Simulation summary

OFR2 run on B2 VRu (space group Pm-3m), hafnium at the vanadium position, sublattice concentration 1/16 (remark: doubtful: it includes the strain energy of another functional's geometry) finished: substitution energy = -0.56 eV
DFT-r2SCAN run on zircon scandium orthovanadate, lanthanum at the vanadium position, dopant: La, 12.5% finished: net spin moment of the cell = 0.000 μB, largest spin moment on one atom = 0.000 μB
optB86b-vdW run on ScFe4P2 (space group P42/mnm) finished: density of states within about 0.4 eV of the Fermi level = 1.034 states/eV per atom, spin polarisation near the Fermi level = -15.18 %, largest spin moment on one atom = 1.597 μB
DFT-HSE06 run on SrIn8 (space group I4/mmm), neutral strontium self-interstitial, 27-atom host supercell (remark: doubtful: the cells may differ in a second way, such as a distortion that only some of them made, so their differences needn't come from the stated change) finished: density of states within about 0.4 eV of the Fermi level = 0.379 states/eV per atom